## ordered BaGa<sub>3.5</sub>Al<sub>0.5</sub> [P-4m2]
r²SCAN results
Ba 5d PDOS at E<sub>F</sub> (states/eV/Ba atom): 0.18
Ga 4s PDOS at E<sub>F</sub> (states/eV/Ga atom): 0.033
Ga 4p PDOS at E<sub>F</sub> (states/eV/Ga atom): 0.20
Al 3p PDOS at E<sub>F</sub> (states/eV/Al atom): 0.18